Simulation summary

* tetragonal Al2CaTe4 (space group I422, No. 97): r2SCAN+rVV10 dE_g/dP -25.8 meV/GPa, computed change in band gap per unit volumetric strain 0.78 eV, computed slope of the minimum direct gap vs. ln(V/V0) 0.10 eV, bulk modulus under hydrostatic loading 30.3 GPa
* MnPtF6 (space group R-3): r2SCAN+U dE_g/dP -36.9 meV/GPa, computed change in band gap per unit volumetric strain 0.95 eV, computed slope of the minimum direct gap vs. ln(V/V0) 0.49 eV, slope of ln(magnetic moment) vs. ln(volume) 0.00, bulk modulus under hydrostatic loading 25.9 GPa
* orthorhombic SnGa2S4 (space group Cccm, No. 66): DFT-r2SCAN dE_g/dP -86.9 meV/GPa, computed change in band gap per unit volumetric strain 3.56 eV, computed slope of the minimum direct gap vs. ln(V/V0) 1.79 eV, bulk modulus under hydrostatic loading 41.0 GPa
* cubic Nb4AlTe4Se4 (space group F-43m, No. 216): r2SCAN+rVV10 dE_g/dP -23.1 meV/GPa, computed change in band gap per unit volumetric strain 1.39 eV, computed slope of the minimum direct gap vs. ln(V/V0) 0.20 eV, slope of ln(magnetic moment) vs. ln(volume) 1.38, bulk modulus under hydrostatic loading 60.2 GPa
* triclinic PdK4P2S8 (space group P-1, No. 2): r2SCAN+rVV10 dE_g/dP -21.1 meV/GPa, computed change in band gap per unit volumetric strain 0.41 eV, computed slope of the minimum direct gap vs. ln(V/V0) 0.41 eV, bulk modulus under hydrostatic loading 19.4 GPa
* rhombohedral CaPdC2O6 (space group R-3, No. 148): DFT-r2SCAN dE_g/dP 11.6 meV/GPa, computed change in band gap per unit volumetric strain -1.08 eV, computed slope of the minimum direct gap vs. ln(V/V0) -1.07 eV, slope of ln(magnetic moment) vs. ln(volume) 0.03, bulk modulus under hydrostatic loading 92.9 GPa
* monoclinic zinc molybdate (space group P2/c, No. 13): DFT-r2SCAN dE_g/dP -9.2 meV/GPa, computed change in band gap per unit volumetric strain 1.32 eV, computed slope of the minimum direct gap vs. ln(V/V0) 1.08 eV, bulk modulus under hydrostatic loading 144 GPa
* monoclinic Al2Fe3Si3O12 (space group Cc, No. 9): r2SCAN+U dE_g/dP -4.3 meV/GPa, computed change in band gap per unit volumetric strain 0.77 eV, computed slope of the minimum direct gap vs. ln(V/V0) 1.00 eV, slope of ln(magnetic moment) vs. ln(volume) 0.02, bulk modulus under hydrostatic loading 180 GPa [lab value: Al2Fe3Si3O12 (almandine, Ia-3d): bulk modulus 177 GPa]
* orthorhombic AuCoNa4O5 (space group Cmcm, No. 63): r2SCAN+U dE_g/dP 3.6 meV/GPa, computed change in band gap per unit volumetric strain -0.25 eV, computed slope of the minimum direct gap vs. ln(V/V0) -0.76 eV, slope of ln(magnetic moment) vs. ln(volume) 0.02, bulk modulus under hydrostatic loading 69.9 GPa
* Lu3Y5O12 (space group P1): DFT-r2SCAN dE_g/dP 19.1 meV/GPa, computed change in band gap per unit volumetric strain -2.95 eV, computed slope of the minimum direct gap vs. ln(V/V0) -2.98 eV, bulk modulus under hydrostatic loading 155 GPa
* orthorhombic BiMgSr2Sb (space group Cmc21, No. 36): r2SCAN+rVV10 dE_g/dP -171 meV/GPa, computed change in band gap per unit volumetric strain 5.06 eV, bulk modulus under hydrostatic loading 29.7 GPa
* triclinic C13H15NO2 (space group P-1, No. 2): r2SCAN+rVV10 dE_g/dP -103 meV/GPa, computed change in band gap per unit volumetric strain 1.30 eV, computed slope of the minimum direct gap vs. ln(V/V0) 1.28 eV, bulk modulus under hydrostatic loading 12.6 GPa
* monoclinic Pb3Ag2Br8 (space group C2/m, No. 12): r2SCAN+rVV10 dE_g/dP -2.9 meV/GPa, computed change in band gap per unit volumetric strain 0.07 eV, computed slope of the minimum direct gap vs. ln(V/V0) 0.41 eV, bulk modulus under hydrostatic loading 23.9 GPa
* orthorhombic AlScAg2Se4 (space group Pmn21, No. 31): r2SCAN+rVV10 dE_g/dP -17.3 meV/GPa, computed change in band gap per unit volumetric strain 0.80 eV, computed slope of the minimum direct gap vs. ln(V/V0) 0.80 eV, bulk modulus under hydrostatic loading 46.6 GPa
* tetragonal SnHfO4 (space group I41md, No. 109): DFT-r2SCAN dE_g/dP 42.7 meV/GPa, computed change in band gap per unit volumetric strain -9.11 eV, computed slope of the minimum direct gap vs. ln(V/V0) -9.11 eV, bulk modulus under hydrostatic loading 213 GPa
* CuSn2TeS3 (space group R-3m): r2SCAN+rVV10 dE_g/dP -142 meV/GPa, computed change in band gap per unit volumetric strain 6.08 eV, computed slope of the minimum direct gap vs. ln(V/V0) 3.52 eV, bulk modulus under hydrostatic loading 42.8 GPa